{"compound": "Ni-terminated fluorite NiSi2(100) with a flat, clean surface", "system": "(1×1) surface cell", "method": "r2SCAN + Boltzmann transport", "remark": "this method missed its lab check on pure metals", "diffuseness 1 - p of electron scattering (share of drift momentum lost, 0 if specular)": 0.131, "added resistivity times thickness per surface of a thick film [μΩ cm nm]": 2.64, "diffuseness 1 - p of electron scattering (share of drift momentum lost, 0 if specular) (before relaxation)": 0.249, "added resistivity times thickness per surface of a thick film (if it were fully diffuse) [μΩ cm nm]": 20.18}
{"compound": "gaseous ReOCl⁺", "system": "quartet, cation of: chlorooxorhenium", "method": "ωB97M-V//ωB97X-D3(BJ)", "remark": "the doublet is spin-contaminated, so the true gap may differ much", "electronic energy of the doublet relative to the quartet [eV]": 0.31}
{"compound": "Al(CH2CHCH2)(C2H5)(a) → Al(CH2CHCH2)(a) + C2H5(a), RhAl(110), Al/Rh termination", "method": "harmonic transition-state theory on rev-vdW-DF2", "remark": "this method missed its lab check on barriers; a bond is so stretched that an adsorbate may be little more than its pieces; the path may not begin at the reactant's pose", "log10 of the forward rate constant in s⁻¹ (200 °C)": 3.8, "log10 of the forward rate constant in s⁻¹ (300 °C)": 5.5, "log10 of the forward rate constant in s⁻¹ (400 °C)": 6.7}
{"compound": "vapor-phase abstraction reaction of IrH(CO)4 with hydrogen atoms producing Ir(CO)4 and H2", "method": "transition-state theory with Eckart tunneling on CCSD(T)//ωB97X-D3(BJ)", "remark": "not checked against measurements; strong spin-orbit coupling is left out; its basis overbinds saddles with such heavy atoms, so the barrier is probably too low", "log10 of the rate constant in cm³ molecule⁻¹ s⁻¹ (100 °C, high-pressure limit)": -10.8, "log10 of the rate constant in cm³ molecule⁻¹ s⁻¹ (200 °C, high-pressure limit)": -10.7, "log10 of the rate constant in cm³ molecule⁻¹ s⁻¹ (300 °C, high-pressure limit)": -10.6, "log10 of the rate constant in cm³ molecule⁻¹ s⁻¹ (400 °C, high-pressure limit)": -10.5}
{"compound": "amorphous In-Ga-Zn oxide (In:Ga:Zn = 1:4:1)", "system": "O atom (bonded to 2 Ga and 1 Zn; 3.44 Å from the defect) at an O vacancy holding two H (charge 0; as two H on metals; the missing O was bonded to 3 Ga; nearest metals Ga at 1.8 Å, Ga at 2.0 Å, Ga at 2.4 Å, Ga at 2.8 Å and Zn at 3.2 Å)", "method": "HSE06 on r2SCAN geometries", "remark": "such values missed their lab check; a learned potential made the glass", "quadrupole coupling C_Q of ¹⁷O [MHz]": 5.13}
{"compound": "Si-H scission by HCl (aq., Si(SiH3)3-H cluster for Si)", "system": "1 M pre-complexed etchant, +3 explicit H2O, direct reaction, no adduct formed", "method": "LC-ωPBE-D3(BJ)/SMD//B3LYP-D4", "remark": "this method missed its lab check", "Gibbs energy barrier at 25 °C (largest rise from the reactants or any minimum reached first) [kJ/mol]": 101.8, "log10 of the Eyring rate per bond in s⁻¹ (25 °C, 1 mol/L of preassociated etchant)": -5.0}
{"compound": "amorphous In-Ga-Zn-O (In:Ga:Zn = 1:2:1)", "system": "O atom (neighbours Ga at 1.86 Å (which has 4 O), Ga at 1.88 Å (4 O), Zn at 2.11 Å (4 O); 2.43 Å from the defect) at interstitial H (charge 0; as H on metal; nearest metals Zn at 1.8 Å, Ga at 2.5 Å, Ga at 2.9 Å, Ga at 3.0 Å and Ga at 3.1 Å)", "method": "DFT (r2SCAN)", "remark": "a learned potential made the glass; this form is never the stable one in HSE06", "isotropic ¹⁷O hyperfine coupling [MHz]": -42.6, "principal ¹⁷O hyperfine value (smallest in size) [MHz]": -30.0, "principal ¹⁷O hyperfine value (middle in size) [MHz]": -30.4, "principal ¹⁷O hyperfine value (largest in size) [MHz]": -67.4}
{"compound": "NiAl", "space_group": "Pm-3m, no. 221", "system": "fully relaxed (110)[001] shear deformation", "method": "DFT (r2SCAN)", "remark": "not checked against measurements; in r2SCAN an instability sets in before the peak", "engineering shear strain at the peak stress [%]": 24.5}
{"compound": "Ir", "space_group": "Fm-3m", "system": "Si on Ir's site at the coherent twin boundary on (111)", "method": "PBEsol on r2SCAN geometries", "remark": "not checked against measurements", "segregation energy (on the site nearest the fault plane, negative if bound) [eV]": -0.099, "segregation energy (on the lowest site near the fault, negative if bound) [eV]": -0.103}
{"compound": "Ag", "space_group": "Fm-3m, no. 225", "system": "substitutional P atom", "method": "DFT (r2SCAN)", "remark": "not checked against measurements", "formation energy relative to that of P's most stable site [eV]": 0.00}
{"compound": "amorphous In-Ga-Zn-O (In:Ga:Zn = 3:2:1)", "system": "Ga atom (bonded to 4 O at 1.82 to 2.01 Å), no defects, quench #1", "method": "DFT (r2SCAN)", "remark": "such values missed their lab check; a learned potential made the glass; the sign means little, as η is near 1", "quadrupole coupling C_Q of ⁷¹Ga [MHz]": 23.2, "field-gradient asymmetry η": 0.97}
{"compound": "cubic GaP", "system": "substitutional Ta on the Ga site", "method": "DFT (r2SCAN)", "Bader charge of the Ta atom (defect charge +2) [e]": 1.74, "Bader charge of the Ta atom (defect charge +1) [e]": 1.60, "Bader charge of the Ta atom (defect charge 0) [e]": 1.42}